First-principles data

binary-encounter-Bethe (BEB) theory on G0W0 levels//ωB97X-D3(BJ) run on gaseous InH(OiPr), name: hydrido(isopropoxo)indium (remark: not checked against measurements) finished: total EI cross section (8 eV) = 0.0218 Å², total EI cross section (10 eV) = 0.334 Å², total EI cross section (12 eV) = 0.985 Å², total EI cross section (15 eV) = 2.59 Å², total EI cross section (20 eV) = 5.94 Å², total EI cross section (30 eV) = 10.7 Å²
binary-encounter-Bethe (BEB) theory on G0W0 levels//ωB97X-D3(BJ) run on gaseous ZrCp(NH2), name: amido(cyclopentadienyl)zirconium (remark: not checked against measurements) finished: total EI cross section (8 eV) = 1.10 Å², total EI cross section (10 eV) = 2.45 Å², total EI cross section (12 eV) = 4.15 Å², total EI cross section (15 eV) = 6.88 Å², total EI cross section (20 eV) = 11.3 Å², total EI cross section (30 eV) = 17.1 Å²
binary-encounter-Bethe (BEB) theory on G0W0 levels//ωB97X-D3(BJ) run on gaseous Ta(NtBu)(NH2)2, name: diamido(tert-butylimido)tantalum (remark: not checked against measurements) finished: total EI cross section (8 eV) = 0.218 Å², total EI cross section (10 eV) = 1.02 Å², total EI cross section (12 eV) = 2.44 Å², total EI cross section (15 eV) = 5.57 Å², total EI cross section (20 eV) = 11.4 Å², total EI cross section (30 eV) = 19.3 Å²
binary-encounter-Bethe (BEB) theory on G0W0 levels//ωB97X-D3(BJ) run on gaseous BMe(NEt2), name: (diethylamido)(methyl)boron (remark: not checked against measurements) finished: total EI cross section (8 eV) = 0.149 Å², total EI cross section (10 eV) = 0.548 Å², total EI cross section (12 eV) = 1.09 Å², total EI cross section (15 eV) = 2.81 Å², total EI cross section (20 eV) = 7.17 Å², total EI cross section (30 eV) = 13.5 Å²
binary-encounter-Bethe (BEB) theory on G0W0 levels//ωB97X-D3(BJ) run on gaseous HfCl2(OEt), name: dichloro(ethoxo)hafnium (remark: not checked against measurements) finished: total EI cross section (8 eV) = 0.112 Å², total EI cross section (10 eV) = 0.440 Å², total EI cross section (12 eV) = 0.826 Å², total EI cross section (15 eV) = 3.22 Å², total EI cross section (20 eV) = 7.59 Å², total EI cross section (30 eV) = 13.4 Å²
binary-encounter-Bethe (BEB) theory on Hartree-Fock orbitals with an ωB97M-V threshold run on gaseous YEt2(NH2), name: amidodiethylyttrium (remark: not checked against measurements) finished: total EI cross section (8 eV) = 0.0335 Å², total EI cross section (10 eV) = 0.755 Å², total EI cross section (12 eV) = 1.84 Å², total EI cross section (15 eV) = 3.82 Å², total EI cross section (20 eV) = 7.90 Å², total EI cross section (30 eV) = 13.5 Å²
binary-encounter-Bethe (BEB) theory on G0W0 levels//ωB97X-D3(BJ) run on gaseous RuCp(SiH3)(CO), name: carbonyl(cyclopentadienyl)(silyl)ruthenium (remark: not checked against measurements) finished: total EI cross section (8 eV) = 0.00889 Å², total EI cross section (10 eV) = 0.944 Å², total EI cross section (12 eV) = 2.52 Å², total EI cross section (15 eV) = 5.55 Å², total EI cross section (20 eV) = 11.3 Å², total EI cross section (30 eV) = 19.2 Å²
binary-encounter-Bethe (BEB) theory on Hartree-Fock orbitals with an ωB97M-V threshold run on gaseous Mg(tBu)2, name: bis(tert-butyl)magnesium (remark: not checked against measurements) finished: total EI cross section (8 eV) = 0.200 Å², total EI cross section (10 eV) = 0.910 Å², total EI cross section (12 eV) = 1.79 Å², total EI cross section (15 eV) = 4.15 Å², total EI cross section (20 eV) = 9.79 Å², total EI cross section (30 eV) = 17.8 Å²